Simulation summary

crystal; space group; case; theory; remark; net magnetization [μ_B/atom]; expt.
Mn3Ge; P63/mmc; under an applied pressure of 8 GPa; DFT-r2SCAN; doubtful: the run may have ended in a false, metastable or unconverged electronic or spin state; 1.4; Mn3Ge (D0_22, I4/mmm) at ambient pressure: saturation moment per atom = 0.23 μB (298 K, composition Mn3.4Ge)
Cr3Pt5; P4/mmm; on the lattice of V3Pt5; DFT-r2SCAN; -; 1.1; -
GdAgSe2; I41md; under an applied pressure of 6 GPa; PBEsol+SOC; -; 1.7; -
HfZrVSe6; P3m1; -; DFT-HSE06; -; 0.2; -